Calculated properties

Task: estimate the r²SCAN result for Si: silicon with 1 B added and 3 Si removed, in charge state −1, structure 15a187.
Answer: energy from the start -1.27 eV